Compound  Symmetry  Case  Functional  Result
PbHg<sub>3</sub>S<sub>2</sub>Se<sub>2</sub>  Pmm2  ordered, space group Aem2  DFT (r2SCAN)  energy relative to the Fmm2 order -2.645 meV/atom
CrHf<sub>2</sub>NbN<sub>4</sub>  C2/m  in the unit cell of CrTi<sub>2</sub>NbN<sub>4</sub>  BLYP  net moment 0.11 μB/atom